Calculated properties

According to DFT (r2SCAN), Ag2Au6Zn [P42/mnm] has a mean imaginary part of the interband dielectric function from 800 to 2500 nm of 24.

At the DFT (r2SCAN) level, Pt12CuZn3 [P4/mmm] shows a minimum Pt–Cu interatomic distance of 2.73 angstrom, a shortest Pt–Pt bond length of 2.73 angstrom and a minimum Pt–Zn interatomic distance of 2.75 angstrom.

At the DFT (r2SCAN) level, 193Ir Mössbauer spectroscopy of YIrP [P63/mmc] shows an Ir Mössbauer shift δ (w.r.t. Ir metal) of 0.73 mm/s.

According to DFT (r2SCAN), Sc5Ru4Rh [P4/mmm] has a scandium 3d occupation number per atom of 1.8, a barycentre of the filled part of the Sc 3d band referenced to the Fermi energy of -1.89 eV, a ruthenium 4d occupation number per atom of 7.6, a barycentre of the filled part of the Ru 4d band referenced to the Fermi energy of -1.67 eV, a rhodium 4d occupation number per atom of 8.4 and a barycentre of the filled part of the Rh 4d band referenced to the Fermi energy of -2.42 eV.